Calculated properties

When the neutral N vacancy (V_N) in W2N (P63/mmc) (at the N-rich extreme) is calculated with r2SCAN meta-GGA, the defect formation energy (no ionic relaxation) is 3.37 eV and the change in total magnetic moment is 0.0 μ_B. We ran r2SCAN meta-GGA on the Ba2ZnSi2O7 (001) surface (C2/c) (terminated by half a plane of ZnO over O) and found that its vertical relaxation of surface oxygen (negative towards the centre of the slab) is -0.61 Å and its vertical relaxation of surface zinc (negative towards the centre of the slab) is -0.48 Å. We ran r2SCAN meta-GGA on the YPt5Al2 (101) surface (I4/mmm) (terminated by Pt over Pt and Al) and found that its vacuum work function is 4.80 eV. We ran r2SCAN meta-GGA on the Sr3CoIrO6 (01-12) surface (R-3c) (terminated by half a plane of SrCo over O) and found that its μ_loc (topmost Co atoms) is 2.09 μ_B. When the SrAg2MnV2O8 (110) surface (C2/c) (terminated by O (out of AgVO2) over O, AgO, V, AgVO (out of AgVO2) and O) is calculated with r2SCAN+U, the calculated E_gap at the surface is 1.72 eV. We ran r2SCAN meta-GGA on the Cs2Li2GeO4 (001) surface (P-1) (terminated by Cs over O, from the bulk band edges) and found that its ionization potential is 3.15 eV. We ran r2SCAN meta-GGA on the Ta-vacancy pair (Ta_Zr–V_Zr) in baddeleyite (ZrO2) (remark: the host may rearrange around Ta_Zr–v_Zr(0)) and found that its transition level ε(3-/0) measured from the VBM is 1.05 eV. We ran r2SCAN meta-GGA on Sr on Hf's site next to Y on Hf's site in HfO2 (Pca21) (remark: the host may rearrange around Sr_Hf–Y_Hf(+2); the host may rearrange around Sr_Hf(+2)) and found that its association energy (Sr_Hf²⁺ + Y_Hf⁰ ⇌ (Sr_Hf-Y_Hf)²⁺, positive means attraction) is 0.24 eV.